DFT results

When P21/c ZrO2 with 6.25% of the cations replaced by Ga, charge-balanced by O vacancies at 1.56% site concentration (clamped to the polar phase's (001) plane at 0% biaxial strain, in its own lowest orientation, one quasi-random Zr30Ga2O63 cell) is calculated with r2SCAN+rVV10, the mean Born effective charge of Ga is 3.51 e, the mean Born effective charge of Zr is 5.26 e and the mean Born effective charge of O is -2.62 e.